First-principles data

| Formula | System | Functional | Largest displacement of an atom of the sheet [Å] | Net spin moment [μB] |
|---|---|---|---|---|
| one H2 molecule on free-standing graphene with a four-atom hole (one C and its three neighbours) | noncovalently adsorbed | r2SCAN+rVV10 | 0.00 | 1 |